o-hafnium oxide (space group Pca21), W dopant on a Hf site (W_Hf), ground-state configuration in each charge state by r2SCAN (remark: the supercell may bias an open shell's anisotropy; not checked against measurements) → lowest principal value of the elastic dipole tensor for q = +1, E_F = E_VBM (positive = expansive) -8.0 eV, P_2 (principal elastic dipole components ordered P_1 ≤ P_2 ≤ P_3, positive = expansive), q = +1, E_F = E_VBM -6.3 eV, largest eigenvalue of the defect force-dipole tensor at charge +1, with the Fermi level at the valence band edge (positive when the defect expands the lattice) -3.3 eV
rutile germanium dioxide, Mn interstitial (Mn_i), in the most stable geometry along its diffusion pathway by PBEsol (remark: the supercell may bias an open shell's anisotropy; not checked against measurements) → lowest principal value of the elastic dipole tensor for q = +3, E_F = E_VBM (positive = expansive) 14.1 eV, P_2 (principal elastic dipole components ordered P_1 ≤ P_2 ≤ P_3, positive = expansive), q = +3, E_F = E_VBM 24.3 eV, largest eigenvalue of the defect force-dipole tensor at charge +3, with the Fermi level at the valence band edge (positive when the defect expands the lattice) 34.1 eV
low quartz (silica), Be dopant on a Si site (Be_Si), ground-state configuration in each charge state by DD-r2SCAN (remark: the spin is unsure; depends on the cell's size; not checked against measurements) → algebraically smallest eigenvalue of P_ij, the elastic dipole tensor, in the 0 charge state (positive if the crystal expands) -9.2 eV, middle principal value of the elastic dipole tensor P_ij at q = 0 (positive = expands the crystal) 4.6 eV, highest principal component of the elastic dipole tensor, P_max (charge state 0, positive for expansion of the host) 9.9 eV
4H-silicon carbide (space group P63mc), Se–vacancy complex (Se_Si–Va_Si), in the most stable geometry along its diffusion pathway by HSE06 (remark: a rival form or path lies close; not checked against measurements) → lowest principal value of the elastic dipole tensor for q = -2, E_F = E_VBM (positive = expansive) -7.8 eV, P_2 (principal elastic dipole components ordered P_1 ≤ P_2 ≤ P_3, positive = expansive), q = -2, E_F = E_VBM 2.5 eV, largest eigenvalue of the defect force-dipole tensor at charge -2, with the Fermi level at the valence band edge (positive when the defect expands the lattice) 9.8 eV